Q: What does RPBE on r2SCAN+rVV10 geometries give for one Cr atom on free-standing graphene with a six-atom hole (one ring) whose 6 rim atoms each carry one H (remark: not checked against measurements; assumes that the spin changes freely)?
A: The penetration barrier through the sheet from the landing site is 1.30 eV.

Task: estimate the rev-vdW-DF2 on r2SCAN+rVV10 geometries result for one Pb atom on suspended graphene with a hexa-vacancy comprising one hexagonal ring (remark: not checked against measurements; assumes that the spin changes freely; leaving the opening costs more; this method shows no barrier at that structure).
Answer: penetration barrier through the sheet from the landing site -0.01 eV

Task: estimate the r2SCAN+rVV10 result for a single hafnium atom on free-standing graphene with a V2(555-777) defect (remark: not checked against measurements; assumes that the spin changes freely).
Answer: penetration barrier through the sheet from the landing site 3.47 eV

Q: What does HSE06+rVV10 on r2SCAN+rVV10 geometries give for Sn single atom + V_Se(top) in free-standing GaSe monolayer (remark: not checked against measurements; may not be converged; a trap on the path costs more to leave; from below, a trap on the path costs more to leave; assumes that the spin changes freely)?
A: The penetration barrier from above, relative to the landing site is 2.14 eV and the E$_{a}$ for penetration of the sheet from below, from the landing site is 0.58 eV.

Task: estimate the HSE06+rVV10 on r2SCAN+rVV10 geometries result for an Pt adatom on monolayer 1H-MoS$_{2}$ (free-standing, one S vacancy in the upper face) under 6% biaxial tension (remark: not checked against measurements; this method shows no barrier at that structure).
Answer: E$_{a}$ for penetration of the sheet from below, from the landing site -0.06 eV

Task: estimate the r2SCAN+rVV10 result for one Ca atom on free-standing graphene with a six-atom hole (one ring) whose 6 rim atoms are replaced by O (remark: not checked against measurements; the atom falls into the opening, which then holds it; leaving the opening costs more).
Answer: penetration barrier through the sheet from the landing site 0.00 eV

Q: What does rev-vdW-DF2 on r2SCAN+rVV10 geometries give for Mo single atom + V_Se(top) in free-standing GaSe monolayer (remark: not checked against measurements; the top is a crossing of two electronic states; a trap on the path costs more to leave; from below, a trap on the path costs more to leave; leaving the opening costs more)?
A: The penetration barrier from above, relative to the landing site is 1.56 eV.

Q: What does rev-vdW-DF2 on r2SCAN+rVV10 geometries give for single Na atom on free-standing monolayer 1H-MoTe$_{2}$ with a single Mo vacancy (remark: not checked against measurements; assumes that the spin changes freely)?
A: The penetration barrier through the sheet from the landing site is 1.30 eV.

Task: estimate the HSE06+rVV10 on r2SCAN+rVV10 geometries result for single V atom on freestanding pristine monolayer 1H-WSe$_{2}$ (remark: not checked against measurements; the top is a crossing of two electronic states; a trap on the path costs more to leave; assumes that the spin changes freely).
Answer: penetration barrier through the sheet from the landing site 1.52 eV

Task: estimate the RPBE on r2SCAN+rVV10 geometries result for one Ir atom on free-standing monolayer 1H-WSe2 with two Se vacancies, one in each face and as close as they can be (remark: not checked against measurements; leaving the opening costs more).
Answer: penetration barrier through the sheet from the landing site 1.08 eV

Q: What does RPBE on r2SCAN+rVV10 geometries give for one Zr atom on free-standing monolayer 1H-MoS2 with three empty S columns about one ring (remark: not checked against measurements; assumes that the spin changes freely; leaving the opening costs more)?
A: The penetration barrier through the sheet from the landing site is 2.78 eV.

Q: What does r2SCAN+rVV10 give for one Pd atom on free-standing nanoporous graphene with a pore made by removing one carbon hexagon, its 6 rim atoms replaced by N (remark: not checked against measurements; the atom falls into the opening, which then holds it; leaving the opening costs more)?
A: The penetration barrier through the sheet from the landing site is 0.00 eV.

Task: estimate the r2SCAN+rVV10 result for one gold atom on an unsupported 1T-HfS$_{2}$ monolayer with two sulfur vacancies, one on each side, at the closest possible distance (remark: not checked against measurements; leaving the opening costs more).
Answer: penetration barrier through the sheet from the landing site 1.41 eV

Task: estimate the HSE06+rVV10 on r2SCAN+rVV10 geometries result for one Au atom on free-standing graphene with a six-atom hole (one ring) whose 6 rim atoms each carry one H (remark: not checked against measurements).
Answer: penetration barrier through the sheet from the landing site 1.69 eV

Task: estimate the r2SCAN+rVV10 result for lone Cu atom on a substrate-free pristine 1T-PtS$_{2}$ single layer (remark: not checked against measurements).
Answer: penetration barrier through the sheet from the landing site 2.19 eV

Q: What does rev-vdW-DF2 on r2SCAN+rVV10 geometries give for isolated Ta atom on substrate-free 1H-MoSe$_{2}$ single layer with a through-thickness Se divacancy, one Se atom missing from each face at the same lateral site (remark: not checked against measurements; leaving the opening costs more)?
A: The penetration barrier through the sheet from the landing site is 2.04 eV.